{"formula": "interstitial oxygen close to the interface of o-Hf0.5Zr0.5O2(100) with amorphous SiO2", "case": "0.4 Å into the orthorhombic Hf0.5Zr0.5O2 from interface 1, bonded to 1 Hf + 2 O at charge +2, bonded to 1 Hf + 1 Si + 1 Zr at charge -2", "xc": "r²SCAN", "remark": "one site in one model; the defect moves or rebonds away from this site; its depth differs with its charge; the same calculation in HSE06 missed its lab check", "transition level above valence band of orthorhombic Hf0.5Zr0.5O2 (+1/0) [eV]": 0.45}
{"formula": "interstitial hydrogen close to the interface of o-Hf0.5Zr0.5O2(100) with amorphous Al2O3", "case": "6.4 Å from interface 1 on the orthorhombic Hf0.5Zr0.5O2 side, q = +1: bonded to 1 O, q = -1: bonded to 1 Hf and 2 Zr", "xc": "r²SCAN", "remark": "one site in one model; the same calculation in HSE06 missed its lab check", "transition level above valence band of orthorhombic Hf0.5Zr0.5O2 (+1/-1) [eV]": 3.07}